{"compound": "TaMoAs2", "space_group": "Imm2", "method": "r²SCAN", "lattice constant a [Å]": 3.375, "lattice constant b [Å]": 3.428, "lattice constant c [Å]": 11.58, "density [g/cm³]": 10.57, "mean distance to the nearest neighbour [Å]": 2.578, "shortest distance from As to its first shell of neighbours [Å]": 2.568}
{"compound": "Ba3Mn2O5", "space_group": "Immm, No. 71", "method": "CHGNet 0.3.0 (machine-learned potential)", "remark": "not the ground state; doubtful: it relaxed to a cell whose proportions differ from the given one's by over 8%", "shear modulus (Hill average) [GPa]": 27.63, "Young's modulus (Hill average) [GPa]": 73.00, "Poisson's ratio (Hill average)": 0.321, "longitudinal speed of sound in a polycrystal [km/s]": 4.337, "transverse speed of sound in a polycrystal [km/s]": 2.227, "elastic Debye temperature [K]": 283.7}